Crystal & System & Theory & Remark & C_Q(¹⁷O) [MHz] \\
\hline
InGaZnO$_4$ (amorphous) & O atom (bonded to 1 In, 1 Ga and 2 Zn at 1.77 to 2.38 Å), defect-free, quenched sample 8 & r²SCAN with semicore states & such values missed their lab check; a learned potential made the glass & -3.31 \\